Calculated properties

[DFT (r2SCAN)] Mg5Au6Al in Immm: plasma frequency = 7.57 eV, rms Fermi velocity = 12.1 ×10⁵ m/s, resistivity times mean free path = 10.7 ×10⁻¹⁶ Ω m², lowest plasma frequency = 7.07 eV, highest plasma frequency = 7.98 eV, resistivity times mean free path along best axis = 9.84 ×10⁻¹⁶ Ω m²
[r²SCAN+rVV10] InSe in No. 59: bulk modulus = 42 GPa [experiment: InSe (γ, R3m): bulk modulus 24 GPa (single crystal, single-crystal XRD)]